r2SCAN meta-GGA predicts that K₃ScAs₂ (Ibam) has a formation energy of -0.89 eV per atom.